Calculated properties

Crystal & Symmetry & System & Theory & Fault-induced potential step ΔV (electron potential energy), crossing towards the cation face [eV] \\
\hline
silicon carbide & F-43m, no. 216 & (111) intrinsic stacking fault, biaxially compressed by 2% in the plane & HSE06 on r2SCAN geometries & 0.215 \\
aluminum nitride & P6$_3$mc, no. 186 & (0001) I3 (T2) stacking fault & HSE06 on r2SCAN geometries & -0.575 \\
boron nitride & F-43m, no. 216 & CTB on (111), ortho-twin, ε$_⊥$ = −3%, work term at constant σ$_⊥$ included & PBEsol on r2SCAN geometries & 0.043 \\
InP & P63mc & I2 stacking fault on (0001) & PBEsol on r2SCAN geometries & -0.024 \\
indium arsenide & F-43m, no. 216 & CTB on (111), ortho-twin, ε$_⊥$ = −3%, work term at constant σ$_⊥$ included & LDA on r2SCAN geometries & 0.012 \\
gallium phosphide & F-43m, no. 216 & (111) intrinsic stacking fault, biaxially stretched by 2% in the plane & HSE06 on r2SCAN geometries & 0.012 \\